Formula	Case	Theory	Remark	Initial-state Zn 1s binding energy relative to the average for zinc in the defect-free film [eV]	Initial-state Zn 1s core-level binding energy shift relative to the same atom in the defect-free structure [eV]
InGaZnO₄ in the amorphous state	Zn atom (bonded to 4 O; 3.88 Å from the defect) (the higher in shift of 2 such) at an O vacancy holding one H (charge -1; as H on metal; the missing O was bonded to 1 In and 3 Ga; nearest metals Ga at 2.0 Å, Ga at 2.2 Å, Ga at 2.5 Å, In at 2.5 Å and In at 2.9 Å)	r2SCAN	not checked against measurements; a learned potential made the glass; metals trap two of the electrons, and in HSE06 such forms are almost never as stable as charge +1; without the cell's charged background, about 0.2 eV higher per unit of positive charge; with the core hole its sign may differ	0.10	-0.01